Q: What does rSCAN give for anatase IrO2 (I41/amd) (remark: doubtful: it includes the strain energy of another functional's geometry)?
A: The relative total energy (Pa-3 phase taken as zero) is 235.0 meV per atom.

Task: estimate the WC result for ruthenia (Fm-3m) (remark: doubtful: it includes the strain energy of another functional's geometry).
Answer: relative total energy (Pa-3 phase taken as zero) 121.4 meV per atom